IrCu3 [I4/mmm]; SOGGA; resistivity times mean free path, ρλ (in the basal plane): 10.31 10⁻¹⁶ Ω m²; resistivity times mean free path, ρλ (along c): 20.58 10⁻¹⁶ Ω m²
CdZn5S4Se2 [#156], shear strain of +3.38% between the [11-20] and [1-100] directions; DFT-r2SCAN; lowest optical phonon at the zone centre (negative if imaginary): 28.94 cm⁻¹